First-principles data

yttrium titanium gallium boride Y2Ti2Ga2B (space group C2/m) by MACE-MPA-0 (machine-learned potential) -> E_form -0.33 eV/atom
zirconium molybdenum oxide ZrMoO4 (space group I41/amd), (110) facet, 5.3 Å film by HSE06 hybrid DFT -> ionization potential (IP) 4.92 eV
Pb4S2SeTe (space group Pmm2), I substituting for Te, 1 in 4 by r2SCAN+rVV10+SOC (remark: doubtful: it includes the strain energy of another functional's geometry) -> ΔE_sub -0.49 eV
Ag2In2STe3 (space group C2) by rSCAN (remark: doubtful: it includes the strain energy of another functional's geometry) -> E_form -0.41 eV/atom
zirconium palladium indium antimonide Zr2Pd2InSb (space group I-42d), Co_Pd, 1 in 8 by BEEF-vdW -> calculated maximum gap around the Fermi energy 0.499 eV, calculated E_LUMO − E_HOMO 0.000 eV
hafnium niobium nitride HfNb2N (space group P4/nmm) by DFT (PBEsol) -> near-Fermi-level density of states (DOS, window half-width ≈ 0.2 eV) 0.790 states/eV per atom, G_VRH 64.80 GPa, VRH-averaged elastic modulus E 176.3 GPa, elastic constant C11 290.0 GPa, elastic constant C12 166.7 GPa, elastic constant C13 163.3 GPa
MoRu6, (001) film, about 12 Å thick ({210} on the underlying cubic axes), with Co for the outermost Ru by DFT-LDA -> calculated band gap 0.00 eV
V2AlC MAX phase (space group P63/mmc), Mn substituting for V, 1 in 16 by HSE06 hybrid DFT -> near-Fermi-level density of states (DOS, window half-width ≈ 0.4 eV) 0.404 states/eV per atom
gadolinium palladium gallium silicide GdPd2Ga2Si (space group Cmmm) by PET-OMat-S (machine-learned potential) -> cell volume per atom 17.6 Å³/atom
zirconium niobium gallium carbide Zr3NbGa2C2 (space group P3m1) by r2SCAN meta-GGA -> near-Fermi-level density of states (DOS, window half-width ≈ 0.4 eV) 0.342 states/eV per atom
intermetallic BaPt4In (space group F-43m), V_Ba^0, 24-atom cell by HSEsol -> near-Fermi-level density of states (DOS, window half-width ≈ 0.4 eV) 0.446 states/eV per atom
ordered Cd0.2Zn0.8S (space group Imm2), (100) facet, 5.8 Å film by r2SCAN+D3(BJ) -> electron affinity 3.48 eV
CaKSbI6 (space group P312) by MACE-MPA-0+D3(BJ) (machine-learned potential) -> lowest zone-center optical phonon frequency (negative if imaginary) 15.72 cm^-1
MgCdTe2 (space group P4/mmm) by SCAN (remark: doubtful) -> real part of the complex refractive index at 193 nm 1.520
intermetallic Rb2AuBi (space group Cmcm), Pt_Au, 1 in 8 by HSE06 hybrid DFT -> ΔE_sub 0.72 eV
TiV2Se6 (space group C2/m) by HISS (remark: doubtful: the cells may be in different spin or electronic states, so their differences needn't come from the stated change) -> maximum local spin moment 1.776 μB
iridium nickel silicide IrNiSi (space group P4/nmm) by DFT (PBEsol) (remark: without LO-TO splitting) -> ω_max(Γ) 452 cm^-1
intermetallic BaPtGa (space group P213), (001) facet, 10.2 Å film by AM05 -> work function φ 2.27 eV
intermetallic FePt3Ni3 (space group R3m), (11-20) facet, 6.6 Å film by r2SCAN meta-GGA -> surface energy per unit area 2.13 J m⁻²
intermetallic Pt3Zn2 (space group R-3m), (10-11) facet, 4.8 Å film by BEEF-vdW -> work function φ 4.99 eV
intermetallic NiCu (space group I41/amd), (001) facet, 15.7 Å film by AM05 -> work function φ 4.75 eV
AuAg5 (space group Pm) by r2SCAN-L -> near-Fermi-level density of states (DOS, window half-width ≈ 0.4 eV) 0.281 states/eV per atom
intermetallic Au7Ag2In2 (space group C2/m), (110) facet, 12.4 Å film by HISS (remark: doubtful: the cells may differ in a second way, such as a distortion that only some of them made, so their differences needn't come from the stated change) -> work function φ 4.45 eV
In7P6As (space group P1), V_In^0 (site 1 of 7), 28-atom cell by DFT (PBEsol) -> mean outward displacement of first-shell atoms from the defect site -0.317 Å, max. displacement of host atoms 0.546 Å